First-principles data

Crystal  Symmetry  Theory  Electronic density of states near the Fermi level (within about 0.2 eV) [states/eV per atom]
TaV<sub>2</sub>C<sub>2</sub>  Immm, #71  rVV10  0.525